## Pd(110)/w-Al0.67Sc0.33N(0001)/Pd(110) capacitor in short circuit, 8 cation layers thick, ordered alloy with minority cations in zigzag chains, fcc Pd strained to match the film, abrupt interfaces, single domain
PBEsol on r²SCAN+rVV10 geometries results
remark: the same calculation in r2SCAN+rVV10 missed its lab check; the electrode is strained by up to 5.6%; an electrode reconstructed; includes any change in the interface's bonding
change in electron Schottky barrier height on polarization reversal (P away from minus toward the electrode): 0.70 eV

## shorted metal-ferroelectric-metal structure of Pca2_1 Hf0.5Zr0.5O2(111) with Ru(0001) as top and bottom electrodes, 6 cation planes thick, ordered alloy, hcp Ru strained to fit the film, abrupt single-domain model, polarization counted from cubic fluorite, with In in place of all the outermost cations and 1/2 O removed for each outermost cation at its top interface, at the bottom electrode
PBEsol with a finer k-mesh on r²SCAN+rVV10 geometries results
remark: the same calculation in r2SCAN+rVV10 missed its lab check; includes any change in the interface's bonding
change in electron Schottky barrier height on polarization reversal (P away from minus toward the electrode): -0.10 eV

## T-phase (P4mm) PbTiO3 (001) layer between two grounded Pt (001) contacts, 17 cation planes thick, ending in PbO, fcc Pt strained to fit the film, abrupt single-domain model, with Ba in place of all the outermost cations at its top interface, at the bottom electrode
PBEsol with a finer k-mesh on r²SCAN+rVV10 geometries results
remark: the same calculation in r2SCAN+rVV10 missed its lab check; carriers spilled into the film in r2SCAN+rVV10, so barriers and fields reflect a pinned band edge, not the interface; includes any change in the interface's bonding
change in electron Schottky barrier height on polarization reversal (P away from minus toward the electrode): 0.22 eV

## a shorted capacitor of polar (Pca21) Hf0.5Zr0.5O2 (111) between Pt(111) electrodes, 6 cation planes thick, ordered alloy, fcc Pt strained to fit the film, abrupt single-domain model, polarization counted from cubic fluorite, with 1/2 O added for each outermost cation at its top interface, at the top electrode
LDA on r²SCAN+rVV10 geometries results
remark: the same calculation in r2SCAN+rVV10 missed its lab check; an electrode reconstructed; includes any change in the interface's bonding
change in electron Schottky barrier height on polarization reversal (P away from minus toward the electrode): -0.36 eV

## a shorted capacitor of polar (Pca21) Hf0.5Zr0.5O2 (001) between Ta-ended TaN(111) electrodes, 8 cation planes thick, ordered alloy, rock-salt TaN strained to fit the film, abrupt single-domain model, polarization counted from cubic fluorite, with 1/2 N added for each outermost cation at its top interface, at the bottom electrode
spin-polarized r²SCAN+rVV10 on geometries relaxed without spin results
remark: the same calculation in r2SCAN+rVV10 missed its lab check; an electrode reconstructed; includes any change in the interface's bonding
change in electron Schottky barrier height on polarization reversal (P away from minus toward the electrode): -0.80 eV

## a shorted capacitor of wurtzite Al0.67Sc0.33N (0001) on Pt(111) and under Ti(0001), 8 cation planes thick, ordered alloy with zigzag chains of the rarer cation, fcc Pt and hcp Ti strained to fit the film, single domain, at the bottom electrode
spin-polarized r²SCAN+rVV10 on geometries relaxed without spin results
remark: the same calculation in r2SCAN+rVV10 missed its lab check; an electrode reconstructed; an interface reacted; includes any change in the interface's bonding
change in electron Schottky barrier height on polarization reversal (P away from minus toward the electrode): -0.77 eV

## shorted metal-ferroelectric-metal structure of Pca2_1 Hf0.5Zr0.5O2(001) with W(110) as top and bottom electrodes, 8 cation planes thick, ordered alloy, bcc W strained to fit the film, abrupt single-domain model, polarization counted from cubic fluorite, with 1/2 F added for each outermost cation at its top interface, at the bottom electrode
PBEsol with a finer k-mesh on r²SCAN+rVV10 geometries results
remark: the same calculation in r2SCAN+rVV10 missed its lab check; includes any change in the interface's bonding
change in electron Schottky barrier height on polarization reversal (P away from minus toward the electrode): -0.39 eV

## shorted metal-ferroelectric-metal structure of Pca2_1 Hf0.5Zr0.5O2(001) with Mo(110) as top and bottom electrodes, 8 cation planes thick, ordered alloy, bcc Mo strained to fit the film, abrupt single-domain model, polarization counted from cubic fluorite, with Ti in place of the metal of the electrode's first plane at its top interface, at the bottom electrode
spin-polarized r²SCAN+rVV10 on geometries relaxed without spin results
remark: the same calculation in r2SCAN+rVV10 missed its lab check; a band edge is near the Fermi level in r2SCAN+rVV10, so carriers may spill into the film; electrons in the film probably pin an interface's barrier; includes any change in the interface's bonding
change in electron Schottky barrier height on polarization reversal (P away from minus toward the electrode): -0.18 eV